crystal	case	functional	remark	energy relative to O on the surface [eV]
Sc-terminated ScSi(010) with subsurface interstitial O	axes c < a < b, the most weakly bound atom of an adsorbed layer of 10.3 O atoms/nm² (6 per cell), with the others left on the surface, most stable site 2.15 to 4.3 Å deep	rev-vdW-DF2	this method missed its lab check on pure metals; a whole plane shifted sideways, so it may depend on the slab's size; reference state: metastable, as a structure with a displaced host atom lies lower	0.51